First-principles data

Au2Zr3C2 [R-3m] by r2SCAN -> heat of formation -0.81 eV atom⁻¹
Zr9PdMg20O40 [C2/m] by PBE0 -> heat of formation -2.94 eV atom⁻¹
cubic spinel Rh2NiO4 by r²SCAN+U -> heat of formation -1.00 eV atom⁻¹
Ir3RuCsAs4 [Pma2] by r2SCAN -> heat of formation -0.46 eV atom⁻¹
KGdC2O6 [Pmc21] by r2SCAN -> heat of formation -2.27 eV atom⁻¹
Li2GeO3 [C2/c] by PBEsol -> heat of formation -2.04 eV atom⁻¹
Ir7Si4 [R-3m] by r2SCAN -> heat of formation -0.60 eV atom⁻¹
VLiO3 [P21/c] by r²SCAN+U -> heat of formation -2.42 eV atom⁻¹
HfSiO [Cmcm] by r2SCAN -> heat of formation -1.81 eV atom⁻¹
CuNa2As [Cmcm] by r²SCAN+rVV10 -> heat of formation -0.45 eV atom⁻¹
Ga12RbAs11 [Pm-3n] by r²SCAN+rVV10 -> heat of formation -0.29 eV atom⁻¹
SiP [P63/mmc] by HSE06 -> heat of formation -0.18 eV atom⁻¹; vs measured: SiP (Cmc21): formation enthalpy = -0.321 eV/atom (298 K)
MoBi16Sb15Te47I [Cm] by r²SCAN+rVV10 -> heat of formation -0.19 eV atom⁻¹
Rh2InAl [P4/mmm] by r²SCAN+rVV10 -> heat of formation -0.82 eV atom⁻¹
Ga2Hg3S6 [C2] by r2SCAN -> heat of formation -0.49 eV atom⁻¹
InAlF4 [C2/c] by r2SCAN -> heat of formation -3.18 eV atom⁻¹
ordered InSb0.25As0.75 [Pmn21] by HSE06 -> heat of formation -0.30 eV atom⁻¹
Al4Cu3RbO8 [R-3m] by r2SCAN -> heat of formation -2.31 eV atom⁻¹
AlRbGeO4 [Pna21] by r2SCAN -> heat of formation -2.47 eV atom⁻¹
YNb3O6 [P6322] by r2SCAN -> heat of formation -3.00 eV atom⁻¹
ZnCd2Li6Si3Se12 [Pc] by r²SCAN+rVV10 -> heat of formation -0.96 eV atom⁻¹
Ga5Ru4Ti [P-3m1] by r2SCAN -> heat of formation -0.28 eV atom⁻¹
BaHfSe2S [Pnma] by r²SCAN+rVV10 -> heat of formation -2.02 eV atom⁻¹
K2Ir3Ge3 [Cmcm] by r2SCAN -> heat of formation -0.30 eV atom⁻¹